- Ti5Ru4Cu (P4/m, #83), neutral N interstitial defect (N_i), cell size N_atoms = 30: HSE06 DOS within ~0.4 eV of EF 0.383 states/eV per atom